DFT results

Task: estimate the r2SCAN with HSE06 band edges result for Ce on Sr's site in Sr3WN4 in Pmn21 (site 4b at 0.24 0.33 0.5) (remark: further charges may be stable).
Answer: (+2/+1) charge transition level above the VBM 1.19 eV, (+2/+1) charge transition level below the CBM 1.94 eV, (+1/0) charge transition level above the VBM 2.59 eV and (+1/0) charge transition level below the CBM 0.54 eV